Calculated properties

compound	system	theory	remark	stiffness matrix element C11 [GPa]	stiffness matrix element C12 [GPa]	stiffness matrix element C13 [GPa]	stiffness matrix element C33 [GPa]	stiffness matrix element C44 [GPa]
wurtzite Al0.75Sc0.25N co-doped with Zn (2.08% of cation sites) and Si (2.08% of cation sites)	zero pressure, one Al34Sc12SiZnN48 SQS, single-domain state	PBEsol	not checked against measurements	310	144	127	231	96
wurtzite Al0.67Sc0.33N with Ge on 6.25% of the cation sites and compensating vacancies on 2.08% of the cation sites	stress-free, one quasi-random Al28Sc16Ge3N48 cell, single domain	PBEsol	not checked against measurements	278	138	120	179	90